DFT results

| Crystal | Symmetry | Case | Functional | Frequency of the lowest Γ-point optical mode (negative values denote imaginary frequencies) [cm⁻¹] |
|---|---|---|---|---|
| orthorhombic Zn<sub>3</sub>CdS<sub>2</sub>Se<sub>2</sub> | Amm2, orthorhombic | using the MgZn<sub>3</sub>S<sub>2</sub>Se<sub>2</sub> cell parameters | DFT-PBEsol | 37.66 |
| cubic AlAgIrZr | F-43m, cubic | - | DFT-HSE06 | 62.56 |